Calculated properties

| Compound | Symmetry | Case | Theory | Total energy per atom referenced to zero strain [meV atom⁻¹] | Average of the two in-plane principal stresses (tension taken as positive) [GPa] |
|---|---|---|---|---|---|
| orthorhombic Ag<sub>2</sub>CuSn | Pmn2<sub>1</sub> | -1.2% biaxial strain in the (001) plane | PET-MAD-S 1.6 (machine-learned potential) | 1.439 | -1.107 |